Relaxed structures from a DFT study of these cases:
- C on O's site with added H near the interface of amorphous Al2O3 on bixbyite In2O3(001)
- C on O's site near the interface of amorphous Al2O3 on bixbyite In2O3(001)

They can include metastable forms and reference structures, such as a clean host or a free molecule. Learned potentials proposed many of the starting structures, and made any amorphous part.

A periodic cell (Al44CHIn48O137, charge +5), relaxed in r2SCAN:
231
Lattice="10.1571 0 0 0 10.1571 0 0 0 26.5713" pbc="T T T"
O 6.58 4.092 0.029
O 2.039 4.528 0.315
O 3.928 9.474 0.294
In 2.731 7.78 0.929
In 0.263 9.839 1.038
In 7.926 2.709 1.069
In 0.129 4.965 1.072
In 7.647 7.752 1.127
In 5.343 0.565 1.197
In 2.753 2.761 1.222
In 5.387 5.427 1.233
O 9.348 1.238 2.041
O 1.245 6.434 2.12
O 6.342 9.088 2.106
O 4.263 4.014 2.2
O 4.042 6.779 2.314
O 9.115 8.655 2.447
O 1.76 9.154 2.378
O 3.712 1.306 2.507
O 8.783 4.119 2.451
O 6.832 6.327 2.502
O 6.555 1.736 2.574
O 1.42 3.607 2.673
In 7.854 0.103 3.264
In 2.697 5.224 3.263
In 10.011 2.641 3.621
In 0.506 7.737 3.604
In 5.553 7.733 3.622
In 4.955 2.636 3.707
In 2.708 0.113 3.934
In 7.817 5.188 4.009
O 4.037 8.673 4.748
O 8.773 1.216 4.822
O 1.371 1.643 4.778
O 6.465 3.641 4.789
O 9.141 6.766 4.776
O 6.832 9.155 4.832
O 3.677 4.094 4.875
O 1.758 6.296 4.868
O 4.133 1.285 5.241
O 9.223 3.979 5.228
O 6.341 6.397 5.216
O 1.291 9.049 5.175
In 0.179 0.425 6.126
In 2.701 2.64 6.134
In 7.789 2.632 6.131
In 0.18 5.532 6.145
In 7.786 7.721 6.141
In 5.248 9.899 6.137
In 5.235 4.846 6.159
In 2.694 7.717 6.154
O 6.351 1.283 7.137
O 1.269 3.991 7.162
O 4.112 6.356 7.18
O 9.244 9.041 7.16
O 1.735 1.205 7.522
O 6.789 4.039 7.52
O 8.761 6.292 7.541
O 9.106 1.655 7.562
O 4.008 3.577 7.643
O 6.443 8.675 7.603
O 3.667 9.109 7.557
O 1.387 6.771 7.667
In 7.795 0.086 8.266
In 2.69 5.149 8.334
In 0.461 2.64 8.616
In 5.566 2.613 8.644
In 4.906 7.679 8.656
In 9.973 7.69 8.702
In 2.649 0.058 9.028
In 7.768 5.146 8.999
O 9.086 3.572 9.828
O 6.406 6.689 9.812
O 6.87 1.19 9.867
O 4.042 1.598 9.903
O 8.694 9.117 9.895
O 1.708 4.064 9.954
O 3.668 6.191 9.962
O 1.316 8.639 10.064
O 1.146 1.284 10.193
O 6.311 3.928 10.276
O 9.22 6.35 10.337
O 4.069 8.997 10.332
In 5.353 0.349 11.045
In 2.607 2.583 11.167
In 7.717 2.633 11.216
In 0.113 4.75 11.213
In 5.22 5.429 11.217
In 2.718 7.571 11.199
In 7.746 7.666 11.159
In 0.012 9.99 11.158
O 6.332 8.999 12.165
O 4.067 3.87 12.287
O 9.093 1.282 12.357
O 1.255 6.302 12.405
O 6.767 6.246 12.534
O 6.241 1.657 12.6
O 8.708 4.014 12.587
O 9.205 8.697 12.634
C 2.682 0.773 12.659
O 1.292 3.509 12.723
O 3.925 6.753 12.795
O 1.843 9.947 12.759
In 7.641 0.061 13.366
In 2.653 5.044 13.469
O 3.455 0.886 13.676
In 0.127 7.377 13.76
In 5.612 7.625 13.767
In 9.921 2.635 13.854
In 4.827 2.688 13.904
In 7.729 5.129 14.045
O 6.996 8.889 14.814
O 6.5 3.619 15.022
O 3.398 3.906 15.024
O 8.777 6.72 14.963
In 2.293 9.643 15.001
O 8.487 1.211 15.13
O 6.011 6.172 15.234
O 1.539 7.776 15.225
O 0.933 1.197 15.347
O 5.621 1.242 15.287
O 9.128 3.887 15.332
O 4.3 8.692 15.363
Al 7.087 2.096 15.726
Al 7.994 8.029 15.949
O 1.285 5.18 16.003
H 4.198 7.946 15.98
Al 4.853 0.051 16.268
Al 9.655 0.575 16.336
Al 6.088 4.854 16.317
O 3.202 0.612 16.58
Al 9.723 4.911 16.641
Al 2.932 4.5 16.679
O 9.223 9.101 16.733
Al 1.465 6.86 16.84
Al 1.878 1.683 16.913
O 4.77 4.094 17.166
O 7.594 4.895 17.347
O 9.853 6.586 17.359
O 7.176 7.639 17.419
O 7.248 2.063 17.451
O 2.92 6.058 17.608
O 5.798 9.853 17.622
O 0.431 1.109 17.76
O 2.172 3.202 17.753
O 1.438 8.371 17.917
O 9.672 3.914 18.23
Al 7.774 6.337 18.434
Al 9.849 8.172 18.401
Al 8.016 3.266 18.535
Al 5.951 8.28 18.673
Al 6.591 0.825 18.752
Al 5.018 3.449 18.752
O 4.192 8.052 18.833
Al 1.022 3.719 19.185
Al 2.632 8.735 19.218
O 5.037 1.757 19.318
Al 3.279 6.194 19.425
O 6.298 6.573 19.363
Al 0.718 0.731 19.494
O 6.613 3.893 19.502
O 2.457 0.31 19.635
O 8.931 7.051 19.597
O 9.742 9.531 19.639
O 4.084 4.524 19.699
O 6.899 9.489 19.715
O 7.825 1.769 19.79
O 1.695 5.073 20.009
O 0.418 2.329 20.184
O 2.17 7.42 20.283
Al 5.942 5.529 20.739
Al 4.028 0.991 20.758
Al 8.319 9.684 20.788
Al 6.563 2.619 20.95
O 4.382 6.401 21.132
Al 3.785 4.105 21.447
Al 8.656 6.783 21.37
O 3.187 2.408 21.52
Al 9.389 2.349 21.613
Al 1.677 6.191 21.606
O 5.677 1.24 21.687
O 7.394 5.654 21.71
O 3.775 9.556 21.717
O 5.521 3.994 21.75
O 7.948 8.34 21.9
O 9.211 0.591 21.951
O 7.865 3.061 22.006
O 10.113 6.111 22.067
Al 4.012 7.782 22.193
O 2.511 4.678 22.476
O 0.212 3.414 22.583
Al 1.886 2.873 22.828
O 2.438 7.354 22.834
O 1.502 0.999 22.877
Al 7.034 4.252 23.133
Al 2.963 0.053 23.162
Al 0.044 0.089 23.404
Al 6.965 8.296 23.438
Al 5.795 1.188 23.471
Al 10.031 4.967 23.485
O 5.241 7.779 23.483
O 0.135 8.581 23.922
O 6.967 10.042 23.972
O 4.157 0.963 24.062
O 6.233 2.761 24.093
O 6.182 5.441 24.121
O 8.486 4.671 24.196
O 7.993 7.356 24.47
Al 1.806 7.725 24.531
O 1.768 3.191 24.593
O 0.953 5.877 24.58
O 2.536 9.384 24.599
O 9.545 1.096 24.743
Al 4.883 6.377 24.882
Al 2.407 4.919 25.237
O 4.178 4.601 25.254
Al 7.514 5.763 25.323
Al 7.993 0.383 25.374
O 3.188 6.823 25.441
Al 9.492 7.786 25.401
Al 5.336 3.278 25.542
Al 0.547 2.281 25.553
Al 3.282 0.489 25.72
O 6.06 6.745 26.28
O 0.937 8.093 26.288
O 8.663 9.175 26.298
O 4.285 2.022 26.392
O 1.655 1.182 26.491
O 6.973 1.229 26.457
O 9.661 3.252 26.525
O 8.851 6.346 26.556

A periodic cell (Al44CHIn48O137, charge +5), relaxed in r2SCAN:
231
Lattice="10.1571 0 0 0 10.1571 0 0 0 26.5713" pbc="T T T"
O 6.583 4.096 0.023
O 2.032 4.533 0.316
O 3.922 9.472 0.292
In 2.724 7.779 0.927
In 0.256 9.836 1.034
In 7.923 2.712 1.066
In 0.122 4.971 1.064
In 7.638 7.751 1.124
In 5.336 0.565 1.195
In 2.748 2.765 1.218
In 5.376 5.427 1.224
O 9.345 1.24 2.038
O 1.238 6.435 2.121
O 6.337 9.09 2.104
O 4.259 4.015 2.199
O 4.035 6.78 2.312
O 8.781 4.121 2.449
O 9.108 8.655 2.444
O 1.755 9.156 2.377
O 3.709 1.309 2.505
O 6.823 6.325 2.498
O 6.551 1.739 2.572
O 1.42 3.608 2.673
In 7.851 0.106 3.258
In 2.692 5.227 3.26
In 10.009 2.645 3.616
In 0.503 7.741 3.601
In 5.548 7.735 3.617
In 4.954 2.641 3.703
In 2.705 0.118 3.929
In 7.817 5.194 4.004
O 4.036 8.68 4.743
O 8.771 1.222 4.817
O 1.372 1.653 4.777
O 6.464 3.648 4.787
O 9.14 6.77 4.772
O 6.831 9.161 4.826
O 3.676 4.101 4.875
O 1.756 6.301 4.87
O 4.131 1.293 5.237
O 9.226 3.986 5.227
O 6.341 6.404 5.213
O 1.29 9.056 5.171
In 0.18 0.435 6.119
In 2.703 2.65 6.132
In 7.79 2.641 6.126
In 0.181 5.54 6.146
In 7.787 7.729 6.132
In 5.251 9.91 6.128
In 5.236 4.854 6.154
In 2.693 7.725 6.15
O 6.353 1.295 7.128
O 1.274 4.004 7.178
O 4.112 6.363 7.173
O 9.247 9.051 7.15
O 1.74 1.218 7.517
O 6.793 4.052 7.52
O 8.764 6.305 7.535
O 3.672 9.12 7.545
O 9.111 1.667 7.556
O 4.008 3.586 7.648
O 6.448 8.686 7.594
O 1.39 6.781 7.671
In 7.803 0.095 8.253
In 2.696 5.161 8.339
In 0.464 2.648 8.613
In 5.575 2.628 8.643
In 4.913 7.685 8.64
In 9.971 7.706 8.699
In 2.662 0.075 9.018
In 7.769 5.167 8.996
O 6.889 1.211 9.841
O 9.105 3.598 9.822
O 6.415 6.709 9.803
O 4.061 1.608 9.912
O 8.702 9.135 9.892
O 1.72 4.089 9.998
O 3.681 6.197 9.958
O 1.326 8.664 10.045
O 1.151 1.307 10.183
O 6.322 3.943 10.287
O 9.214 6.369 10.332
O 4.082 9.002 10.307
In 5.389 0.331 11.012
In 2.617 2.596 11.169
In 7.753 2.641 11.193
In 0.11 4.784 11.222
In 5.249 5.467 11.225
In 2.723 7.595 11.173
In 7.744 7.689 11.17
In 0.031 10.005 11.155
O 6.346 9.016 12.169
O 4.109 3.89 12.348
O 9.122 1.301 12.361
O 1.238 6.346 12.378
O 6.308 1.641 12.544
O 6.758 6.3 12.547
O 8.723 4.033 12.588
O 9.225 8.718 12.621
C 2.661 0.86 12.664
O 1.34 3.546 12.826
O 3.928 6.738 12.754
O 1.889 9.979 12.756
In 7.671 0.052 13.373
In 2.685 5.129 13.402
O 3.368 1.081 13.704
In 4.957 2.623 13.826
In 0.129 7.412 13.772
In 9.906 2.644 13.874
In 5.555 7.68 13.852
In 7.72 5.163 14.04
H 2.515 3.167 14.802
O 7.066 8.892 14.83
O 6.513 3.602 15.019
O 8.8 6.714 14.975
In 2.407 9.603 14.991
O 8.55 1.218 15.146
O 3.274 3.72 15.058
O 4.319 8.838 15.069
O 5.692 1.226 15.247
O 6.004 6.111 15.19
O 1.53 7.766 15.231
O 9.132 3.905 15.341
O 1.01 1.191 15.405
Al 7.129 2.085 15.733
O 1.335 5.141 16.026
Al 8.034 8.026 15.969
Al 4.912 10.099 16.142
Al 9.72 0.554 16.346
Al 6.113 4.846 16.322
O 3.288 0.575 16.618
Al 9.748 4.901 16.66
Al 2.9 4.49 16.816
Al 1.497 6.878 16.846
O 9.241 9.096 16.767
Al 1.949 1.573 17.027
O 4.745 4.103 17.132
O 7.601 4.874 17.357
O 9.894 6.571 17.361
O 7.183 7.6 17.409
O 7.232 2.061 17.457
O 5.805 9.813 17.572
O 2.889 6.045 17.684
O 0.437 1.08 17.807
O 2.193 3.146 17.824
O 1.439 8.378 17.931
O 9.685 3.895 18.249
Al 7.755 6.311 18.447
Al 9.853 8.151 18.416
Al 8.03 3.227 18.552
Al 5.933 8.263 18.637
Al 6.557 0.793 18.721
Al 5.024 3.438 18.731
O 4.184 8.031 18.901
Al 1.019 3.69 19.238
Al 2.619 8.73 19.234
O 5.02 1.747 19.306
O 6.268 6.547 19.349
Al 0.687 0.705 19.54
O 6.62 3.865 19.494
Al 3.342 6.246 19.457
O 2.439 0.31 19.643
O 8.921 7.019 19.594
O 4.127 4.547 19.684
O 6.864 9.464 19.699
O 9.724 9.5 19.669
O 7.8 1.715 19.791
O 1.726 5.006 20.092
O 0.386 2.307 20.22
O 2.146 7.401 20.289
Al 5.925 5.505 20.732
Al 4.012 0.989 20.754
Al 8.276 9.699 20.781
Al 6.551 2.597 20.942
O 4.372 6.392 21.154
Al 3.758 4.114 21.427
Al 8.641 6.781 21.371
O 3.165 2.412 21.503
Al 1.67 6.174 21.619
O 5.659 1.228 21.687
Al 9.385 2.341 21.658
O 5.503 3.978 21.741
O 7.378 5.647 21.702
O 3.754 9.552 21.719
O 7.924 8.339 21.893
O 9.19 0.581 21.966
O 7.852 3.054 21.998
O 10.1 6.108 22.074
Al 4.002 7.783 22.204
O 2.53 4.671 22.532
O 0.21 3.415 22.613
Al 1.891 2.877 22.844
O 2.427 7.35 22.84
O 1.487 0.997 22.875
Al 7.012 4.25 23.122
Al 2.946 0.05 23.164
Al 0.034 0.078 23.407
Al 6.954 8.294 23.437
Al 5.779 1.184 23.47
Al 10.011 4.972 23.493
O 5.229 7.783 23.492
O 0.125 8.571 23.924
O 6.953 10.041 23.974
O 4.14 0.962 24.061
O 6.219 2.758 24.09
O 6.163 5.439 24.114
O 8.464 4.664 24.192
O 7.982 7.349 24.465
Al 1.793 7.722 24.534
O 1.779 3.172 24.612
O 0.938 5.87 24.589
O 2.52 9.384 24.602
O 9.538 1.089 24.747
Al 4.872 6.379 24.883
Al 2.403 4.911 25.233
O 4.177 4.605 25.286
Al 7.497 5.755 25.321
Al 7.983 0.38 25.373
O 3.177 6.822 25.439
Al 9.479 7.779 25.4
Al 5.333 3.276 25.545
Al 0.542 2.273 25.557
Al 3.272 0.488 25.721
O 6.052 6.747 26.278
O 0.924 8.089 26.291
O 8.651 9.171 26.295
O 4.28 2.019 26.392
O 1.647 1.175 26.5
O 6.966 1.232 26.456
O 9.656 3.252 26.521
O 8.839 6.342 26.553

A periodic cell (Al44CHIn48O137, charge +5), relaxed in r2SCAN:
231
Lattice="10.1571 0 0 0 10.1571 0 0 0 26.5713" pbc="T T T"
O 6.574 4.106 0.018
O 2.022 4.537 0.322
O 3.912 9.48 0.289
In 2.714 7.785 0.932
In 0.245 9.84 1.038
In 7.913 2.72 1.068
In 0.11 4.978 1.064
In 7.629 7.757 1.127
In 5.327 0.569 1.195
In 2.741 2.768 1.222
In 5.367 5.432 1.222
O 9.333 1.245 2.037
O 1.23 6.439 2.118
O 6.327 9.094 2.105
O 4.254 4.016 2.198
O 4.028 6.782 2.312
O 8.776 4.126 2.447
O 9.102 8.658 2.444
O 1.746 9.159 2.378
O 3.701 1.31 2.505
O 6.817 6.326 2.496
O 6.545 1.74 2.57
O 1.411 3.609 2.675
In 7.842 0.108 3.263
In 2.687 5.225 3.261
In 10.005 2.641 3.619
In 0.496 7.741 3.604
In 5.545 7.731 3.621
In 4.948 2.639 3.705
In 2.703 0.114 3.933
In 7.81 5.19 4.005
O 4.033 8.674 4.745
O 8.771 1.214 4.821
O 1.368 1.644 4.777
O 6.463 3.639 4.786
O 9.136 6.766 4.774
O 6.829 9.153 4.827
O 3.671 4.093 4.873
O 1.75 6.296 4.865
O 4.131 1.283 5.238
O 9.221 3.98 5.222
O 6.34 6.396 5.213
O 1.288 9.049 5.174
In 0.18 0.427 6.128
In 2.7 2.637 6.134
In 7.793 2.633 6.13
In 0.178 5.529 6.145
In 7.785 7.72 6.139
In 5.25 9.899 6.133
In 5.235 4.841 6.155
In 2.691 7.714 6.151
O 6.36 1.279 7.127
O 1.264 3.985 7.168
O 4.109 6.351 7.162
O 9.247 9.04 7.161
O 1.741 1.201 7.522
O 6.795 4.037 7.517
O 8.764 6.291 7.541
O 9.113 1.659 7.567
O 4.013 3.571 7.639
O 6.449 8.675 7.596
O 3.672 9.103 7.553
O 1.385 6.766 7.664
In 7.804 0.082 8.266
In 2.688 5.138 8.325
In 0.474 2.63 8.631
In 5.574 2.601 8.638
In 4.914 7.668 8.641
In 9.974 7.686 8.704
In 2.667 0.054 9.026
In 7.774 5.145 8.999
O 9.101 3.575 9.844
O 6.412 6.689 9.8
O 6.881 1.178 9.855
O 4.06 1.579 9.89
O 3.67 6.185 9.923
O 8.711 9.115 9.905
O 1.726 4.048 9.974
O 1.328 8.633 10.059
O 1.171 1.267 10.196
O 6.329 3.921 10.264
O 9.222 6.346 10.347
O 4.1 8.977 10.336
In 5.372 0.336 11.05
In 2.637 2.555 11.18
In 7.735 2.626 11.209
In 0.124 4.749 11.229
In 5.202 5.401 11.185
In 2.721 7.556 11.174
In 7.747 7.674 11.158
In 0.044 9.979 11.174
O 6.369 9.004 12.228
O 9.129 1.295 12.328
O 4.102 3.824 12.302
O 1.264 6.295 12.403
O 6.262 1.662 12.546
O 6.734 6.261 12.488
O 8.736 4.002 12.646
C 2.703 0.811 12.72
O 1.294 3.496 12.735
O 3.917 6.66 12.709
O 9.218 8.711 12.662
O 1.944 9.924 12.807
In 7.676 0.098 13.372
In 2.676 5.007 13.44
In 5.519 7.586 13.725
O 3.394 1.048 13.775
In 0.215 7.434 13.767
In 9.975 2.594 13.872
In 4.887 2.657 13.954
In 7.682 5.167 13.983
O 8.84 6.658 14.895
O 6.479 3.696 14.999
O 3.384 3.94 15.048
O 4.468 8.876 14.98
O 7.088 8.914 14.956
O 8.649 1.131 15.076
In 2.569 9.591 15.099
O 5.985 1.262 15.19
O 6.106 6.233 15.209
O 1.556 7.8 15.287
O 1.078 1.105 15.428
O 8.994 3.619 15.484
Al 7.417 2.308 15.683
Al 5.733 9.795 15.761
Al 8.105 7.888 15.994
O 1.152 5.126 16.05
Al 9.754 0.486 16.324
Al 6.066 4.911 16.302
Al 2.867 4.502 16.693
Al 9.587 4.854 16.684
O 3.222 0.636 16.787
O 9.231 9.061 16.776
Al 1.387 6.839 16.857
Al 1.85 1.684 17
O 4.755 4.146 17.162
O 7.599 4.924 17.289
O 9.723 6.594 17.339
H 3.976 0.395 17.364
O 7.332 2.01 17.424
O 7.143 7.636 17.414
O 5.659 9.832 17.493
O 2.808 6.024 17.652
O 0.377 1.121 17.801
O 2.148 3.209 17.811
O 1.369 8.332 17.974
O 9.626 3.92 18.312
Al 7.755 6.321 18.435
Al 9.787 8.18 18.442
Al 6.5 0.787 18.644
Al 8.052 3.117 18.618
Al 5.866 8.235 18.622
Al 5.012 3.454 18.726
O 4.123 8.02 18.88
Al 0.999 3.721 19.233
O 4.972 1.733 19.255
O 6.243 6.525 19.319
Al 2.562 8.709 19.26
Al 3.252 6.2 19.438
Al 0.654 0.725 19.532
O 6.629 3.812 19.469
O 8.89 7.046 19.612
O 6.788 9.461 19.63
O 2.397 0.296 19.654
O 4.116 4.549 19.698
O 9.662 9.545 19.661
O 7.748 1.629 19.815
O 1.717 5.027 20.094
O 0.36 2.329 20.221
O 2.116 7.396 20.32
Al 3.989 0.993 20.748
Al 5.896 5.546 20.742
Al 8.192 9.791 20.744
Al 6.542 2.602 20.947
O 4.349 6.405 21.159
Al 3.756 4.122 21.435
Al 8.615 6.833 21.384
O 3.158 2.421 21.504
Al 1.653 6.187 21.648
O 5.641 1.237 21.677
Al 9.398 2.36 21.693
O 5.506 3.992 21.731
O 7.353 5.689 21.704
O 3.736 9.562 21.718
O 7.869 8.401 21.864
O 9.164 0.607 21.97
O 7.857 3.085 21.971
O 10.074 6.133 22.081
Al 3.982 7.792 22.208
O 2.525 4.679 22.535
O 0.213 3.441 22.633
O 1.466 1.01 22.869
Al 1.89 2.889 22.858
O 2.413 7.361 22.859
Al 6.997 4.273 23.11
Al 2.924 0.06 23.163
Al 0.01 0.087 23.4
Al 6.93 8.322 23.427
Al 5.757 1.198 23.468
Al 9.99 4.997 23.5
O 5.208 7.803 23.496
O 0.109 8.582 23.92
O 6.931 10.063 23.976
O 4.118 0.979 24.054
O 6.203 2.775 24.075
O 6.142 5.455 24.108
O 8.442 4.679 24.187
O 7.966 7.367 24.444
Al 1.78 7.736 24.549
O 1.783 3.171 24.622
O 0.931 5.873 24.591
O 2.502 9.4 24.605
O 9.525 1.101 24.744
Al 4.856 6.395 24.885
Al 2.393 4.916 25.241
O 4.167 4.616 25.29
Al 7.477 5.774 25.314
Al 7.967 0.396 25.373
Al 9.457 7.798 25.396
Al 5.325 3.285 25.542
O 3.164 6.834 25.45
Al 0.533 2.279 25.561
Al 3.259 0.5 25.723
O 6.041 6.758 26.275
O 0.907 8.099 26.289
O 8.631 9.184 26.293
O 4.269 2.026 26.388
O 1.634 1.181 26.506
O 6.949 1.251 26.451
O 9.643 3.263 26.515
O 8.824 6.357 26.54

A periodic cell (Al44CHIn48O137, charge +5), relaxed in r2SCAN:
231
Lattice="10.1571 0 0 0 10.1571 0 0 0 26.5713" pbc="T T T"
O 6.582 4.071 0.041
O 2.037 4.525 0.322
O 3.925 9.466 0.305
In 2.73 7.769 0.92
In 0.262 9.828 1.024
In 7.931 2.698 1.069
In 0.12 4.964 1.051
In 7.639 7.742 1.108
In 5.343 0.558 1.197
In 2.75 2.75 1.211
In 5.377 5.412 1.213
O 9.359 1.229 2.051
O 1.236 6.419 2.122
O 6.343 9.08 2.102
O 4.258 4.005 2.2
O 4.036 6.766 2.306
O 9.11 8.644 2.437
O 1.753 9.148 2.384
O 3.707 1.298 2.516
O 8.794 4.11 2.453
O 6.826 6.314 2.49
O 6.554 1.726 2.583
O 1.435 3.575 2.69
In 2.692 5.211 3.249
In 7.86 0.095 3.251
In 10.014 2.635 3.629
In 0.504 7.738 3.589
In 5.551 7.722 3.6
In 4.948 2.632 3.699
In 2.699 0.112 3.935
In 7.817 5.187 3.993
O 4.041 8.672 4.724
O 8.774 1.209 4.822
O 1.368 1.643 4.844
O 6.46 3.64 4.779
O 9.137 6.773 4.768
O 6.84 9.149 4.821
O 3.677 4.091 4.878
O 1.754 6.294 4.859
O 9.217 3.982 5.232
O 6.342 6.397 5.208
O 1.288 9.052 5.186
O 4.124 1.282 5.255
In 0.166 0.42 6.144
In 7.774 2.629 6.114
In 5.239 4.845 6.146
In 0.17 5.552 6.128
In 2.702 7.705 6.125
In 7.783 7.72 6.134
In 5.27 9.895 6.107
In 2.716 2.643 6.151
O 6.345 1.282 7.134
O 1.284 4.02 7.128
O 4.112 6.347 7.163
O 9.232 9.053 7.171
O 6.786 4.044 7.517
O 8.759 6.293 7.539
O 3.704 9.086 7.498
O 9.089 1.668 7.554
O 6.454 8.674 7.597
O 1.699 1.221 7.67
O 3.997 3.576 7.656
O 1.385 6.797 7.673
In 7.783 0.094 8.284
In 2.691 5.171 8.331
In 5.566 2.622 8.643
In 0.399 2.744 8.551
In 4.928 7.655 8.638
In 9.956 7.703 8.701
In 2.746 0 8.974
In 7.741 5.168 9.007
O 9.059 3.607 9.848
O 6.4 6.694 9.822
O 6.842 1.216 9.862
O 3.987 1.575 9.893
O 1.679 4.074 9.932
O 3.653 6.213 9.948
O 8.673 9.104 9.906
O 1.349 8.759 10.041
O 6.264 3.951 10.274
O 9.213 6.388 10.336
O 4.096 8.986 10.296
O 0.772 1.509 10.379
H 0.201 2.041 10.958
In 5.347 0.351 11.063
In 2.675 2.689 11.168
In 7.659 2.67 11.248
In 0.093 4.807 11.242
In 2.721 7.593 11.207
In 7.705 7.67 11.209
In 10.121 9.876 11.239
In 5.198 5.468 11.263
O 6.316 9.027 12.184
O 4.062 3.9 12.307
O 9.067 1.282 12.368
O 1.242 6.348 12.398
C 2.616 0.87 12.586
O 6.21 1.688 12.578
O 8.69 4.025 12.593
O 6.735 6.283 12.562
O 1.263 3.548 12.704
O 9.167 8.657 12.676
O 1.828 9.995 12.69
O 3.911 6.723 12.763
In 7.582 0.091 13.42
In 2.621 5.075 13.528
O 3.373 1.04 13.596
In 0.131 7.38 13.82
In 9.931 2.63 13.89
In 4.837 2.704 13.946
In 5.524 7.656 13.882
In 7.717 5.153 14.061
O 7.054 8.868 14.835
In 2.417 9.641 14.944
O 6.53 3.611 15.038
O 3.422 3.909 15.029
O 8.811 6.681 15.02
O 4.311 8.843 15.086
O 5.695 1.219 15.236
O 8.529 1.214 15.151
O 6.064 6.14 15.23
O 1.528 7.831 15.234
O 0.972 1.187 15.319
O 9.16 3.901 15.335
Al 7.118 2.091 15.743
O 1.345 5.218 15.924
Al 8.023 8.012 15.976
Al 4.901 10.114 16.153
Al 9.722 0.537 16.321
Al 6.115 4.848 16.337
O 3.28 0.644 16.547
Al 9.781 4.934 16.623
Al 2.96 4.504 16.688
Al 1.532 6.899 16.831
O 9.248 9.084 16.753
Al 1.936 1.667 16.887
O 4.788 4.091 17.171
O 7.608 4.883 17.372
O 9.939 6.577 17.372
O 7.197 7.612 17.433
O 7.236 2.067 17.465
O 2.905 6.028 17.648
O 5.79 9.825 17.586
O 0.486 1.089 17.741
O 2.183 3.201 17.734
O 1.47 8.387 17.933
O 9.702 3.911 18.215
Al 9.883 8.149 18.408
Al 8.041 3.26 18.532
Al 7.768 6.316 18.462
Al 5.944 8.266 18.649
Al 6.579 0.801 18.723
Al 5.043 3.436 18.752
O 4.201 8.013 18.901
Al 1.046 3.706 19.179
Al 2.646 8.724 19.24
O 5.05 1.748 19.329
Al 3.316 6.203 19.437
O 6.293 6.558 19.376
Al 0.738 0.716 19.475
O 6.639 3.873 19.514
O 8.946 7.026 19.598
O 9.755 9.521 19.637
O 2.478 0.301 19.656
O 4.128 4.525 19.703
O 6.893 9.471 19.695
O 7.833 1.728 19.792
O 1.734 5.021 20.059
O 0.424 2.312 20.172
O 2.164 7.398 20.293
Al 5.942 5.5 20.74
Al 4.027 0.981 20.757
Al 8.315 9.695 20.762
Al 6.57 2.589 20.943
O 4.38 6.366 21.165
Al 3.785 4.11 21.447
Al 8.659 6.777 21.369
O 3.191 2.404 21.524
Al 9.397 2.336 21.6
Al 1.684 6.168 21.609
O 5.679 1.219 21.693
O 7.393 5.648 21.719
O 3.78 9.541 21.73
O 5.527 3.97 21.759
O 7.951 8.342 21.888
O 9.215 0.581 21.951
O 7.871 3.043 22.001
O 10.116 6.1 22.072
Al 4.014 7.767 22.197
O 2.528 4.664 22.522
O 0.22 3.398 22.584
Al 1.897 2.864 22.832
O 2.441 7.339 22.841
O 1.507 0.989 22.892
Al 7.032 4.235 23.119
Al 2.966 0.039 23.167
Al 0.043 0.079 23.395
Al 6.97 8.287 23.422
Al 5.795 1.174 23.47
Al 10.033 4.953 23.479
O 5.246 7.763 23.489
O 0.142 8.572 23.924
O 6.964 10.028 23.976
O 4.158 0.951 24.073
O 6.24 2.741 24.102
O 6.178 5.415 24.127
O 8.487 4.654 24.192
O 7.996 7.344 24.459
Al 1.808 7.713 24.526
O 1.771 3.178 24.604
O 0.943 5.866 24.592
O 2.544 9.368 24.606
O 9.545 1.079 24.746
Al 4.886 6.371 24.875
Al 2.407 4.905 25.234
O 4.182 4.593 25.289
Al 7.519 5.753 25.306
Al 7.992 0.368 25.37
O 3.189 6.811 25.442
Al 9.495 7.771 25.39
Al 0.545 2.264 25.547
Al 5.342 3.266 25.542
Al 3.285 0.475 25.719
O 6.066 6.737 26.276
O 0.935 8.084 26.295
O 8.664 9.158 26.292
O 4.29 2.008 26.4
O 1.655 1.169 26.495
O 6.983 1.206 26.472
O 9.664 3.235 26.529
O 8.85 6.333 26.548
